Simulation summary

c-CH(O)CHCHCHCHCH/Ru(10-11) was studied in rev-vdW-DF2, where its nearest surface Ru distance from adsorbate O equals 2.09 Å, its nearest surface Ru distance from adsorbate C equals 2.13 Å, its O–C bond distance in the adsorbate equals 1.46 Å and its maximum C–C bond distance in the adsorbate equals 1.51 Å.